Q: What does r2SCAN give for rhombohedral Al4C3 (R-3m)?
A: The LTC in the direction of easiest heat flow at 300 K from the phonon Boltzmann equation at the r2SCAN level is 28.53 W/m·K and the proportion of κ_lat remaining with grain-boundary scattering in 50 nm grains at 300 K (r²SCAN meta-GGA) is 47.8 %.